Calculated properties

Crystal & Space group & System & Method & Remark & Result & expt. \\
\hline
Sc$_{5}$As$_{4}$Se & I4/m, #87 & - & DFT (r2SCAN) & - & volume per atom 20 A^3/atom & - \\
In$_{2}$SeS & - & two-dimensional (2D) nanosheet & rSCAN & doubtful & harmonic average of the effective mass of holes over crystal directions 3.957 mₑ & - \\
intermetallic Ta$_{8}$Sn(110) & I4/mmm, #139 & 20.8 Å film & HSE12s & - & electron work function 5.0 eV & - \\
monoclinic In$_{2}$Ge$_{2}$O$_{7}$ & - & point defect $\mathrm{Li_{Ge}}$, 1 in 6 & DD-PBE0 & - & theoretical max. energy gap near E$_{F}$ 2.310 eV; theoretical E$_{LUMO}$ − E$_{HOMO}$ 2.310 eV; total spin moment per cell 3 μB; maximum local spin moment 0.856 μB & undoped In2Ge2O7 (C2/m): band gap = 4.43 eV \\
RuO2 & Pa-3 & V substituting for Ru, 1 in 8 & DFT (r2SCAN) & - & DOS within ~0.4 eV of E$_{F}$ 0.594 states/eV per atom & - \\
Ba$_{2}$SiO$_{2}$S$_{2}$ & P2$_{1}$/m, #11 & point defect $\mathrm{Cl_{S}}$ (5-fold site), 1 in 8 & hybrid DFT (HSE06) & - & lattice parameter a 6.622 angstrom; cell parameter along the b axis 6.124 angstrom; lattice parameter c 8.284 angstrom; avg. dopant–NN distance 2.881 angstrom; relative change in volume per atom 1.254 % & - \\
gallium oxide (Ga$_{2}$O$_{3}$) & Pbcn, #60 & (010) surface, 10.0 Å film & r2SCAN+D3(BJ)-ATM & - & γ$_{surf}$ 1.9 J m-2 & - \\
Cr6GaGe & Pm-3 & - & N12 & - & DOS within ~0.4 eV of E$_{F}$ 0.762 states/eV per atom & - \\
intermetallic CoPd$_{2}$(001) & Immm, #71 & 12.1 Å film & AM05 & - & net magnetization 0.9 μB/atom & - \\
RhBO$_{3}$ & R$\bar{3}$c, #167 & point defect $\mathrm{Ru_{Rh}}$, 1 in 8 & hybrid DFT (HSE06) & - & theoretical max. energy gap near E$_{F}$ 2.441 eV; theoretical E$_{LUMO}$ − E$_{HOMO}$ 2.441 eV; total spin moment per cell 1 μB; maximum local spin moment 0.861 μB & - \\
VMo4 & C2/m & (001) surface, 5.3 Å film & DFT (LDA) & doubtful: it includes the strain energy of another functional's geometry & γ$_{surf}$ 3.5 J m-2 & - \\
wadsleyite (Mg2SiO4) & Imma & - & hybrid DFT (HSE06) & - & theoretical max. energy gap near E$_{F}$ 6.644 eV; theoretical E$_{LUMO}$ − E$_{HOMO}$ 6.644 eV & Mg2SiO4 (forsterite, olivine, Pnma): band gap = 8.8 eV (approximate) \\
InSb-IV & Cmcm & Mg substituting for In (site 1 of 2), 1 in 12 & DFT (r2SCAN) & doubtful & DOS within ~0.4 eV of E$_{F}$ 0.297 states/eV per atom & - \\
strontium nickel germanide (SrNi$_{2}$Ge$_{2}$) & I4/mmm, #139 & (101) surface, 7.6 Å film & DFT (r2SCAN) & - & electron work function 4.3 eV & - \\
AlInCu & Ima2 & - & MACE-MPA-0 (machine-learned potential) & - & volume per atom 18 A^3/atom & - \\
intermetallic Pd$_{5}$Sn$_{7}$ & I4mm, #107 & neutral point defect $\mathrm{Va_{Pd}}$ (5-fold site), 36-atom cell, Sn-rich & hybrid DFT (HSE06) & doubtful: it includes the strain energy of another functional's geometry & energy of formation 0.4 eV & - \\
Nb5Co6Pt & Immm & - & DFT (PBEsol) & - & formation energy from the elements -0.2 eV per atom & - \\
Cu$_{2}$Al$_{2}$Se$_{3}$Te & C2, #5 & point defect $\mathrm{Ag_{Cu}}$, 12.5% Ag & r2SCAN+rVV10 & - & theoretical max. energy gap near E$_{F}$ 1.342 eV; theoretical E$_{LUMO}$ − E$_{HOMO}$ 1.342 eV & - \\
Pd2In & Pnma & (001) surface, 12.4 Å film & HSE12s & - & theoretical E$_{g}$ 0.0 eV & - \\
yttrium niobium nitride (Y$_{4}$NbN$_{5}$) & I4, #79 & (110) surface, 10.6 Å film & r2SCAN+SOC & - & electron work function 2.2 eV & - \\
LiCaMgSiN$_{3}$ & C2/m, #12 & point defect $\mathrm{S_{N}}$ (4-fold site), 1 in 12 & TM & - & total spin moment per cell 0.997 μB; maximum local spin moment 0.059 μB & - \\
Co3Cu & P4/mmm & (110) surface, 8.7 Å film & DFT (PBEsol) & - & net magnetization 1.3 μB/atom & - \\
Sb$_{2}$SeTe$_{2}$ & P2/m, #10 & two-dimensional (2D) nanosheet, 1 layer & HSE06+D3 & - & cleavage energy 0.2 J m-2 & - \\
sodium yttrium cobalt oxide (NaYCo$_{4}$O$_{8}$) & F$\bar{4}$3m, #216 & - & hybrid DFT (HSE06) & - & theoretical max. energy gap near E$_{F}$ 4.122 eV; theoretical E$_{LUMO}$ − E$_{HOMO}$ 4.122 eV & - \\